Compound  Space group  Case  Functional  Remark  Work function [eV]  measured
Au$_{5}$CuSn$_{6}$(10$\bar{1}$0) surface  P$\bar{3}$m1, No. 164  film 11.2 angstroms in thickness  vdW-DF-C09  -  4.31  -
CoPtSi$_{2}$(010) surface  Pmc2$_{1}$, No. 26  film 11.8 angstroms in thickness  GGA-PBEsol  -  4.80  -
Mo$_{3}$TlTe$_{3}$(10$\bar{1}$0) surface  P6$_{3}$/m, No. 176  film 8.4 angstroms in thickness  LDA  -  3.80  -
VNiSi(110) surface  F$\bar{4}$3m, No. 216  film 5.7 angstroms in thickness  GGA-PBEsol  -  4.71  -
PtSeTe  P3m1  sheet, 2 layers  r²SCAN  doubtful  5.28  -
Sc2In  P63/mmc  (10-10) surface, 8.6 Å film  GGA-PBEsol  -  3.78  -
TiZrNTe2  R3m  sheet, 1 layer  LDA  doubtful  4.70  -
rutile WO2  P42/mnm  (100) surface, 7.5 Å film  WC  -  5.87  WO2 (P21/c): work function 4.95 eV
L11 CoPt(10$\bar{1}$0) surface  R$\bar{3}$m, No. 166  film 5.5 angstroms in thickness  GGA-PBE  -  5.02  -
CoFe  -  (110)-oriented slab, thickness ≈ 10 Å  GGA-PBEsol  -  4.96  -
CoNiAsI  P3m1, No. 156  2D form, 4 monolayers  rev-vdW-DF2  doubtful  3.90  -
HfSnSe$_{2}$Te$_{2}$  -  2D form  GGA-PBEsol  -  5.55  -
CoNiGeSi(100) surface  P2$_{1}$, No. 4  film 4.5 angstroms in thickness  GGA-PBEsol  -  4.68  -
TiS3  -  neutral Ti vacancy in a sheet, 32-atom cell  GGA-PBEsol  doubtful  5.37  -
CeLaTe$_{6}$  Amm2, No. 38  2D form, 1L nanosheet  PBE+D3(BJ)  -  4.80  -
TaNbSb$_{2}$(010) surface  Imm2, No. 44  film 5.6 angstroms in thickness  GGA-PBEsol  -  4.25  -